According to PBEsol, CuRu2Nb (space group Fm-3m, #225) has a bulk modulus B of 249 GPa.

At the HSE06 level, GaZn2Ti (space group P4/mmm, #123) shows a bulk modulus B of 111 GPa.

According to PET-OMAD-S (machine-learned potential), TaNb2VN4 (space group Pmm2) has a bulk modulus B of 304 GPa.

According to MACE-MPA-0 (machine-learned potential), Ni2Al2Ge (space group P-3m1) has a bulk modulus B of 141 GPa.

According to HSE06, TaRh (space group P4/mmm) has a bulk modulus B of 263 GPa.

At the HSE06+D3(BJ) level, Nb2HfS6 (space group P-31m, #162) shows a bulk modulus B of 56 GPa.

According to HSE06, SnAg4Mg (space group F-43m, #216) has a bulk modulus B of 73 GPa.

According to PET-OMat-S+D3(BJ) (machine-learned potential), ZnNaTeH (space group R-3m, #166) has a bulk modulus B of 29 GPa.

At the PBEsol level, Zn2Ba3 (space group P-3m1, #164) shows a bulk modulus B of 18 GPa.

According to r2SCAN, AgPt (space group P-6m2, #187) has a bulk modulus B of 180 GPa.

According to PET-MAD-S 1.6+D3(BJ) (machine-learned potential), IrKS2 (space group R-3m, #166) has a bulk modulus B of 72 GPa.

At the PET-OMat-S (machine-learned potential) level, BaTl2S4 (space group Cccm) shows a bulk modulus B of 26 GPa.

According to PET-MAD-S 1.6 (machine-learned potential), MgHfCu4 (space group F-43m) has a bulk modulus B of 126 GPa.

According to PBEsol, ordered In0.8Al0.2Sb0.8As0.2 (space group Imm2, #44) has a bulk modulus B of 47 GPa.

According to PET-OMAD-S (machine-learned potential), AlCu2Ag (space group P-6m2, #187) has a bulk modulus B of 122 GPa.

At the vdW-DF3-opt1 level, B3P2N (space group Cmcm, #63) shows a bulk modulus B of 89 GPa.

According to HISS, AlCoIrNi (space group Pmmm) (remark: doubtful: it relaxed to a cell whose proportions differ from the given one's by over 8%) has a bulk modulus B of 178 GPa.

According to HSE06, CdZn3S2Se2 (space group R3m) has a bulk modulus B of 63 GPa.

According to SevenNet-l3i5 (machine-learned potential), SnGaCo (space group F-43m, #216) has a bulk modulus B of 98 GPa.

At the PET-OMat-S (machine-learned potential) level, SnGaV4C2 (space group P-6m2, #187) shows a bulk modulus B of 153 GPa.

According to PBEsol, ordered RaBe2As1.5P0.5 (space group Amm2, #38) has a bulk modulus B of 65 GPa.

According to PET-MAD-S 1.6 (machine-learned potential), Ru2TaSi (space group P4/mmm, #123) has a bulk modulus B of 220 GPa.

At the MACE-MPA-0 (machine-learned potential) level, Y2Ag2TeSSe2 (space group Cm) shows a bulk modulus B of 49 GPa.

According to MACE-MPA-0 (machine-learned potential), W3Ta5N8 (space group C2/m, #12) has a bulk modulus B of 427 GPa.

According to PBEsol, ordered Mg0.25Cd0.5Zn0.25Se (space group P3m1, #156) has a bulk modulus B of 53 GPa.

According to Stillinger-Weber (force field), ordered Cd0.75Zn0.25S0.75Te0.25 (space group R3m, #160) has a bulk modulus B of 62 GPa.

According to PBEsol, AlZn2SrSi (space group Imm2, #44) has a bulk modulus B of 68 GPa.

At the PET-OMAD-S (machine-learned potential) level, InAlMgSe4 (space group Imma, #74) shows a bulk modulus B of 60 GPa.

According to PBEsol, BiAg2LiCl6 (space group R3, #146) has a bulk modulus B of 33 GPa.

According to PET-OMAD-S (machine-learned potential), AlScIn2As4 (space group R3m, #160) has a bulk modulus B of 58 GPa.

According to HSE06, Bi2Pt2Pd (space group R-3m, #166) has a bulk modulus B of 118 GPa.

At the PET-OMat-S (machine-learned potential) level, Hf3AgAu2Zn6 (space group Immm) shows a bulk modulus B of 112 GPa.